Computed values

B2GP-PLYP-D3(BJ)//ωB97X-D3(BJ) gives the gas-phase dissociative electron attachment e⁻ + RhCp(CO)(CNMe) → RhCp(CNMe)⁻ + CO (CNMe: methyl isocyanide) (remark: not checked against measurements; spin-contaminated) a thermochemical reaction threshold ΔE(0 K) of 1.55 eV.
r²SCAN-D4//ωB97X-D3(BJ) predicts that the gas-phase dissociative ionization e⁻ + CuF(dmap) → Cu(dmap) + F⁺ + 2 e⁻ (dmap: 1-dimethylamino-2-propoxo) (remark: not checked against measurements; the double hybrid and the other functionals disagree) has a thermochemical reaction threshold ΔE(0 K) of 22.41 eV.
CCSD(T)//ωB97X-D3(BJ) predicts that dissociative ionization of gas-phase ClO<sub>2</sub> by electron impact to give ClO⁺ + O + 2e⁻ (remark: not checked against measurements) has a thermochemical reaction threshold ΔE(0 K) of 13.22 eV.
ωB97M-V//ωB97X-D3(BJ) gives the gas-phase dissociative ionization e⁻ + RuCl2Br → RuClBr + Cl⁺ + 2 e⁻ (remark: not checked against measurements) a thermochemical reaction threshold ΔE(0 K) of 15.36 eV.
PBE0-D3(BJ)//ωB97X-D3(BJ) predicts that the gas-phase dissociative ionization e⁻ + SeCl(NHMe) → Se(NHMe)⁺ + Cl + 2 e⁻ (remark: not checked against measurements) has a thermochemical reaction threshold ΔE(0 K) of 10.76 eV.
ωB97M-V//ωB97X-D3(BJ) predicts that the gas-phase ion-pair formation e⁻ + SnMe3(NC4H8) → SnMe3⁻ + NC4H8⁺ (rearranged) + e⁻ (ligand: pyrrolidino) (remark: not checked against measurements) has a thermochemical reaction threshold ΔE(0 K) of 6.32 eV.
PBE0-D3(BJ)//ωB97X-D3(BJ) gives the gas-phase dissociative electron attachment e⁻ + nHexNH2 → CH3CH2CH2CH2CH2CH2NH⁻ + H (parent molecule: hexylamine) (remark: not checked against measurements) a thermochemical reaction threshold ΔE(0 K) of 3.52 eV.
r²SCAN-D4//ωB97X-D3(BJ) gives the gas-phase dissociative electron attachment e⁻ + ZnCl2(SMe2) → ZnCl(SMe2) + Cl⁻ (remark: not checked against measurements) a thermochemical reaction threshold ΔE(0 K) of 0.99 eV.
ωB97M-V//ωB97X-D3(BJ) gives the gas-phase ion-pair formation e⁻ + In(CH2tBu)Cl2 → In(CH2tBu)Cl⁺ + Cl⁻ + e⁻ (remark: not checked against measurements) a thermochemical reaction threshold ΔE(0 K) of 6.94 eV.
B2GP-PLYP-D3(BJ)//ωB97X-D3(BJ) gives the gas-phase dissociative electron attachment e⁻ + GaCl2(OMe) → GaCl2 + OCH3⁻ (remark: not checked against measurements) a thermochemical reaction threshold ΔE(0 K) of 2.20 eV.
ωB97M-V//ωB97X-D3(BJ) gives the gas-phase dissociative electron attachment e⁻ + CClI2 → CClI⁻ + I (remark: not checked against measurements) a thermochemical reaction threshold ΔE(0 K) of -0.21 eV.
CCSD(T)//ωB97X-D3(BJ) gives the gas-phase dissociative ionization e⁻ + IrCl2(NH2) → IrCl(NH2)⁺ + Cl + 2 e⁻ (remark: not checked against measurements) a thermochemical reaction threshold ΔE(0 K) of 11.94 eV.
r²SCAN-D4//ωB97X-D3(BJ) gives the WSF<sub>2</sub> + F⁻ channel of DEA to gaseous WSF<sub>3</sub> (remark: not checked against measurements) a thermochemical reaction threshold ΔE(0 K) of 1.86 eV.
B2GP-PLYP-D3(BJ)//ωB97X-D3(BJ) gives the gas-phase dissociative electron attachment e⁻ + (SiMe2OMe)2O → CH3OSi(CH3)OSi(CH3)2OCH3 + CH3⁻ (parent molecule: 1,3-dimethoxytetramethyldisiloxane) (remark: not checked against measurements) a thermochemical reaction threshold ΔE(0 K) of 4.02 eV.
CCSD(T)//ωB97X-D3(BJ) gives the gas-phase dissociative electron attachment e⁻ + AlMe(NH2)2 → Al(NH2)2⁻ + CH3 (remark: not checked against measurements) a thermochemical reaction threshold ΔE(0 K) of 2.54 eV.
r²SCAN-D4//ωB97X-D3(BJ) gives the gas-phase ion-pair formation e⁻ + Te(iPr)2 → Te(iPr)⁻ + iPr⁺ + e⁻ (remark: not checked against measurements) a thermochemical reaction threshold ΔE(0 K) of 7.53 eV.